Crystal & Space group & Functional & Mean atomic volume [Å³ per atom] \\
\hline
K$_{3}$InBr$_{4}$ & I4/mmm, No. 139 & HSE06 & 37.2 \\
Y$_{3}$AlN & Cmcm, No. 63 & GGA-PBEsol & 21.3 \\